{"compound": "Si-N bond rupture at SiF2-NH in the SiF2NH(SiH2NH) ring by F⁻ in aqueous solution, as a cluster model of SiN_x", "system": "3 extra explicit H2O, [etchant] = 1 M, associative pathway", "method": "LC-ωPBE-D3(BJ)/SMD//B3LYP-D4", "remark": "this method missed its lab check; ωB97M-V's Si-N barriers are far below those from measured etch rates", "maximum Gibbs energy rise from the reactants or any minimum to a later transition state at 25 °C [kJ mol⁻¹]": 36.9, "log10 of the Eyring rate constant per bond (s⁻¹) at 25 °C and 1 M etchant": 6.3}
{"compound": "silicon oxidation by aqueous H2O2 in the cluster approximation (Si-Si bond of SiH(SiH3)2-SiH3)", "system": "2 more waters included explicitly, 1 mol dm⁻³ etchant, oxidation proceeds stepwise", "method": "DLPNO-CCSD(T)/CBS//B3LYP-D4 plus ωB97M-V/SMD solvation", "remark": "this method missed its lab check", "maximum Gibbs energy rise from the reactants or any minimum to a later transition state at 25 °C [kJ mol⁻¹]": 135.3, "log10 of the Eyring rate constant per bond (s⁻¹) at 25 °C and 1 M etchant": -10.9}
{"compound": "aqueous cleavage of the Si-C bond of Si(OH)2-CH2 in the ring Si(OH)2CH2(SiH2CH2) (a cluster model of SiC or SiCO) by HF", "system": "dissociative alternative pathway (not the lowest found), 3 added explicit waters, etchant concentration 1 M", "method": "ωB97M-V/C-PCM//B3LYP-D4", "remark": "this method missed its lab check; rough, as a constrained structure stands in for a saddle", "maximum Gibbs energy rise from the reactants or any minimum to a later transition state at 25 °C [kJ mol⁻¹]": 122.2}
{"compound": "aqueous cleavage of the Si-N bond of SiF3-N(SiH3)2 (a cluster model of silicon nitride) by acetic acid", "system": "3 additional explicit waters, etchant concentration 1 mol/L, associative mechanism, alternative to the lowest-energy path located", "method": "ωB97M-V/SMD//B3LYP-D4", "remark": "this method missed its lab check; rough, as a constrained structure stands in for a saddle; ωB97M-V's Si-N barriers are far below those from measured etch rates", "maximum Gibbs energy rise from the reactants or any minimum to a later transition state at 25 °C [kJ mol⁻¹]": 47.1}